Calculated properties

the aqueous conversion of [Pb(CH2N5)2(H2O)3] (roughly square pyramidal, singlet, ligand bound by 2 ring N) to [Pb(CH2N5)(CH3N5)(OH)] (trigonal pyramidal, singlet, ligand bound by 2 ring N, protonated at ring N), balanced by liquid water; ligand, in any protonation state: 5-aminotetrazolate by r²SCAN-D4/SMD//B3LYP-D4 with no outer waters (remark: not checked against measurements) => standard Gibbs free energy change at 25 °C -4.9 kJ mol⁻¹
the aqueous conversion of [V(C5H7O2)(H2O)4]²⁺ (octahedral, triplet, ligand bound by 2 carbonyl O) to [V(C5H7O2)(H2O)5]²⁺ (capped octahedral, triplet, ligand bound by 2 carbonyl O), balanced by liquid water; ligand, in any protonation state: acetylacetonate by r²SCAN-D4/SMD//B3LYP-D4 with no outer waters (remark: not checked against measurements) => standard Gibbs free energy change at 25 °C 29.7 kJ mol⁻¹
aqueous conversion of [Ce(C2O4)2(OH)(H2O)4]²⁻ (capped square antiprismatic, doublet, ligand bound by 4 carboxyl O) to [Ce(C2O4)2(OH)(H2O)2]²⁻ (capped trigonal prismatic, doublet, ligand bound by 4 carboxyl O), balanced by liquid water; ligand, in any protonation state: oxalate by ωB97M-V/SMD//B3LYP-D4 with 12 explicit outer waters and a learned potential's vibrations (remark: not checked against measurements; unsure by about 10 kJ/mol) => standard Gibbs free energy change at 25 °C 29.0 kJ mol⁻¹
aqueous conversion of [Sr(C6H5O2)(H2O)7]⁺ (square antiprismatic, singlet, ligand bound by 1 phenolic O, protonated at phenolic O) to [Sr(C6H5O2)(H2O)5]⁺ (pentagonal bipyramidal, singlet, ligand bound by 1 phenolic O and 1 phenolic OH, protonated at coordinated phenolic O), balanced by liquid water; ligand, in any protonation state: catecholate by LC-ωPBE-D3(BJ)/SMD//B3LYP-D4 with no outer waters (remark: not checked against measurements) => standard Gibbs free energy change at 25 °C -8.7 kJ mol⁻¹
aqueous conversion of [Hf(H3SiO4)(OH)2(H2O)3]⁺ (distorted octahedral, singlet, ligand bound by 1 O, protonated at O ×3) to [Hf(H3SiO4)(OH)2(H2O)4]⁺ (pentagonal bipyramidal, singlet, ligand bound by 1 O, protonated at O ×3), balanced by liquid water; ligand, in any protonation state: silicate by PBE0-D3(BJ)/SMD//B3LYP-D4 with no outer waters (remark: not checked against measurements) => standard Gibbs free energy change at 25 °C 25.3 kJ mol⁻¹
aqueous conversion of [Bi(C2H3O2)(OH)(H2O)4]⁺ (pentagonal pyramidal, singlet, ligand bound by 1 carboxyl O) to [Bi(C2H3O2)(OH)(H2O)6]⁺ (dodecahedral, singlet, ligand bound by 1 carboxyl O), balanced by liquid water; ligand, in any protonation state: acetate by ωB97M-V/SMD//B3LYP-D4 with 12 explicit outer waters and a learned potential's vibrations (remark: not checked against measurements; unsure by about 10 kJ/mol) => standard Gibbs free energy change at 25 °C 19.0 kJ mol⁻¹
the aqueous conversion of [Y(H3SiO4)2(H2O)6]⁺ (dodecahedral, singlet, ligand bound by 2 O, protonated at O ×6) to [Y(H3SiO4)2(H2O)5]⁺ (pentagonal bipyramidal, singlet, ligand bound by 2 O, protonated at O ×6), balanced by liquid water; ligand, in any protonation state: silicate by r²SCAN-D4/SMD//B3LYP-D4 with no outer waters (remark: not checked against measurements) => standard Gibbs free energy change at 25 °C 3.8 kJ mol⁻¹
the aqueous conversion of [Co(C3H2O4)(OH)(H2O)3] (octahedral, singlet, ligand bound by 2 carboxyl O) to [Co(C3H2O4)(OH)(H2O)3] (octahedral, quintet, ligand bound by 2 carboxyl O), ligand, in any protonation state: malonate by r²SCAN-D4/SMD//B3LYP-D4 with no outer waters (remark: not checked against measurements) => standard Gibbs free energy change at 25 °C 16.2 kJ mol⁻¹